DFT results

Calculations on La substituting for Sc in Sc3Ir2Ga3 in P31m (1 in 9) with r2SCAN meta-GGA yield an electronic density of states near the Fermi level (within about 0.4 eV) of 0.483 states/eV per atom.
Calculations on neutral v_Cu in orthorhombic Ba2CuGeSi2 in Fmmm (24-atom cell) with r2SCAN+SOC yield an electronic density of states near the Fermi level (within about 0.4 eV) of 0.357 states/eV per atom.
With r2SCAN+SOC, we obtain for tetragonal Ba-Ca-Pd-Bi compound Ba2CaPd3Bi4 in P-4m2 an electronic density of states near the Fermi level (within about 0.4 eV) of 0.437 states/eV per atom.
With r2SCAN meta-GGA, we obtain for Cs substituting for Ba in BaRhIrSn2 in I-4m2 (1 in 5) an electronic density of states near the Fermi level (within about 0.4 eV) of 0.355 states/eV per atom.
Calculations on a neutral Ag vacancy in AuAg4In7 in Amm2 (24-atom cell) with HSE12s yield an electronic density of states near the Fermi level (within about 0.4 eV) of 0.350 states/eV per atom.
Calculations on Ag_Al (site 1 of 2) in D022 niobium trialuminide (1 in 27) with r2SCAN meta-GGA yield an electronic density of states near the Fermi level (within about 0.4 eV) of 0.258 states/eV per atom.
Calculations on Ag_Cu in tetragonal Ca-La-Cu compound Ca2LaCu in P4mm (1 in 8) with HSE06 hybrid DFT yield an electronic density of states near the Fermi level (within about 0.4 eV) of 0.923 states/eV per atom.
Calculations on Ga substituting for Pt in A15 V3Pt in Pm-3n (1 in 8) with BEEF-vdW yield an electronic density of states near the Fermi level (within about 0.4 eV) of 1.178 states/eV per atom.
Calculations on neutral N_i in tetragonal Pt5CuP (platinum copper phosphide) in P4/mmm (28-atom cell) with MGGAC yield an electronic density of states near the Fermi level (within about 0.4 eV) of 0.534 states/eV per atom.
With r2SCAN meta-GGA, we obtain for tetragonal CaCuAs (calcium copper arsenide) in I4_1md an electronic density of states near the Fermi level (within about 0.4 eV) of 0.239 states/eV per atom.
Calculations on As_Nb in delta′-niobium(III) nitride (1 in 24) with HISS yield an electronic density of states near the Fermi level (within about 0.4 eV) of 0.114 states/eV per atom.
With DFT (PBEsol), we obtain for Cr_Ni in inverse spinel diiron nickel tetraoxide in Imma (1 in 4) (remark: doubtful) an electronic density of states near the Fermi level (within about 0.4 eV) of 0.588 states/eV per atom, a degree of spin polarisation around EF of -71.95 %, a M_tot per cell of 20 μ_B and a maximum atom-resolved spin moment of 3.272 μ_B.
With vdW-DF3-opt1, we obtain for In_Al in MgCu2-type lanthanum dialuminide (1 in 16) an electronic density of states near the Fermi level (within about 0.4 eV) of 0.610 states/eV per atom.
Calculations on neutral v_Si (site 4 of 7) in monoclinic PdNi7GeSi7 in Pm (32-atom cell) with HSE06 hybrid DFT yield an electronic density of states near the Fermi level (within about 0.4 eV) of 0.222 states/eV per atom.
With LAK, we obtain for monoclinic Y6SiS5 in C2/m an electronic density of states near the Fermi level (within about 0.4 eV) of 0.363 states/eV per atom.
Calculations on monoclinic Au-Ag-In-Sn compound Au8Ag2InSn in C2/m with WC yield an electronic density of states near the Fermi level (within about 0.4 eV) of 0.278 states/eV per atom.